Computed values

According to HSE06 with spin-orbit coupling where it matters, at 300 K, stannite Ag2CdGeSe4 has a HSE06 electron DOS mass of 0.10 m_e. At the HSE06 with spin-orbit coupling where it matters, at 300 K level, rhombohedral ThZnAsN (R-3m) shows a HSE06 electron DOS mass of 0.44 m_e. According to HSE06 with spin-orbit coupling where it matters, at 300 K, tetragonal CuGaGeS4 (I-4) has a HSE06 electron DOS mass of 0.28 m_e. At the HSE06 with spin-orbit coupling where it matters, at 300 K level, chalcopyrite BeGeAs2 shows a HSE06 electron DOS mass of 0.55 m_e. According to HSE06 with spin-orbit coupling where it matters, at 300 K, trigonal CaGaGeH (P3m1) has a HSE06 electron DOS mass of 1.23 m_e. At the HSE06 with spin-orbit coupling where it matters, at 300 K level, SrGa2Te4 (Cccm) shows a HSE06 electron DOS mass of 0.23 m_e. At the HSE06 with spin-orbit coupling where it matters, at 300 K level, spinel magnesium indium sulfide shows a HSE06 electron DOS mass of 0.69 m_e. At the HSE06 with spin-orbit coupling where it matters, at 300 K level, BaAu2GeSe4 (C2221) (carriers: electrons) shows a HSE06 electron DOS mass of 0.50 m_e. According to HSE06 with spin-orbit coupling where it matters, at 300 K, tetragonal SnF2 (stannous fluoride) (P41212) has a HSE06 electron DOS mass of 1.66 m_e. At the HSE06 with spin-orbit coupling where it matters, at 300 K level, irarsite (IrAsS) (P213) (carriers: electrons) shows a HSE06 electron DOS mass of 0.60 m_e. At the HSE06 with spin-orbit coupling where it matters, at 300 K level, tetragonal AgCuZnGeTe4 (I-4) (carriers: electrons) shows a HSE06 electron DOS mass of 0.45 m_e.